Computed values

Task: estimate the DFT-PBE result for 6H-SiC [P63mc] (+1.5% biaxial strain in the (0001) plane).
Answer: out-of-plane strain normal to (0001) -0.274 %

Task: estimate the DFT-PBE result for Mg₂SrN₂ [#164] (-2.4% isotropic strain within the (0001) plane).
Answer: out-of-plane strain normal to (0001) 1.354 %

Q: What does DFT-PBE give for rhombohedral antimony [#166] (+2% isotropic strain within the (0001) plane)?
A: The out-of-plane strain normal to (0001) is -2.116 %.

Q: What does DFT-PBEsol give for Sn₃SeTe₂ [#164] (+1.2% isotropic strain within the (0001) plane)?
A: The out-of-plane strain normal to (0001) is -1.303 %.

Q: What does DFT-PBE give for K4NaCl5 [R-3m] (-1.2% biaxial strain in the (0001) plane)?
A: The out-of-plane strain normal to (0001) is 1.068 %.

Q: What does DFT-PBEsol give for ordered Ge₁.₅Si₁.₅N₄ [#146] (-1.5% isotropic strain within the (0001) plane)?
A: The out-of-plane strain normal to (0001) is 0.772 %.

Q: What does DFT-PBEsol give for hexagonal zinc telluride [#186] (-1.5% isotropic strain within the (0001) plane)?
A: The out-of-plane strain normal to (0001) is 0.844 %.

Task: estimate the DFT-PBEsol result for Co₃Fe₃Si₂ [#160] (-3% isotropic strain within the (0001) plane).
Answer: out-of-plane strain normal to (0001) 2.168 %

Q: What does r2SCAN+D3(BJ) give for ordered NbMoS₂.₅Se₁.₅ [#156] (+2.4% isotropic strain within the (0001) plane)?
A: The out-of-plane strain normal to (0001) is -0.782 %.

Task: estimate the DFT (LDA) result for CdZnSSe [P3m1] (-2.25% biaxial strain in the (0001) plane).
Answer: out-of-plane strain normal to (0001) 1.624 %

Q: What does DFT-PBE give for ordered Ga₀.₅Al₀.₅As₀.₅Sb₀.₅ [#160] (-0.8% isotropic strain within the (0001) plane)?
A: The out-of-plane strain normal to (0001) is 0.370 %.

Task: estimate the DFT-PBE result for hexagonal La2O2S [P-3m1] (+0.75% biaxial strain in the (0001) plane).
Answer: out-of-plane strain normal to (0001) -0.639 %